crystal, system, theory, remark, reaction energy of the ligand's uptake [eV]
(-111) surface of β-ZrF4, "reaction ZrH3* + F* + H2(g) → ZrH4* + HF(g) at a top Zr atom (originally bonded to 6 F), 1.80 nm² surface cell", ωB97M-V//r²SCAN+rVV10, not checked against measurements, 1.46
(100) surface of β-ZrF4 with one ZrF4 unit added, "reaction Zr(OiPr)2* + F* + iPrOH(g) → Zr(OiPr)3* + HF(g) at the added Zr atom (originally bonded to 6 F), 1.54 nm² surface cell", r²SCAN+rVV10, not checked against measurements; a state may be metastable, 0.43